formula & space group & functional & average electron effective mass [m_0] \\
\hline
germanium(II) fluoride & Pnma, #62 & r²SCAN+rVV10 & 0.98 \\
Rb₃TlPa₂Se₆ & C2/m, #12 & r²SCAN+rVV10 & 16.00 \\
MnPuO₄(OH)₂ & Cm, #8 & r2SCAN & 1.40 \\
Cs2PdPt3O6 & R-3m & r2SCAN & 3.10 \\
TlCuHgS2 & P2/c & r²SCAN+rVV10 & 0.25 \\
K₂ReOBr₅ & I4mm, #107 & r²SCAN+rVV10 & 2.70 \\
RbBaPdF6 & Imma & r2SCAN & 2.20 \\
Fr3WF8 & I-42m & r²SCAN+U & 3.40 \\
RbPrIn₂Br₆ & R3, #146 & r²SCAN+rVV10 & 2.10 \\
Na₂PbNiF₈ & Cmmm, #65 & r²SCAN+U & 1.20 \\
Tl₂Ag₂ThTe₄ & C2/m, #12 & r²SCAN+rVV10 & 0.68 \\
CsSrP & P4/nmm, #129 & r²SCAN+rVV10 & 0.52 \\
Na3CeEr2S6 & C2/m & r2SCAN & 0.83 \\
CuGaI₂Br₂ & P1, #1 & r²SCAN+rVV10 & 0.56 \\
NpCl₆ & R3̄, #148 & r²SCAN+rVV10 & 15.00 \\
Cs3MnF6 & I4/mmm & r²SCAN+U & 3.50 \\
SrHAt & P4/nmm & r²SCAN+rVV10 & 0.43 \\
La3UO6Cl3 & P63/m & r2SCAN & 8.20 \\
TbCuSnS3 & P21/m & r2SCAN & 0.78 \\
Pb₂ZnO₂Cl₂ & C2/m, #12 & r²SCAN+rVV10 & 0.48 \\
Sr₂BiVO₆ & Cmc2₁, #36 & r2SCAN & 13.00 \\
GaAsO₃ & R3m, #160 & r2SCAN & 0.38 \\
SnN₂S₂ & C2/m, #12 & r²SCAN+rVV10 & 0.59 \\
Tl₂PbAuBr₆ & P1̄, #2 & r²SCAN+rVV10 & 1.30 \\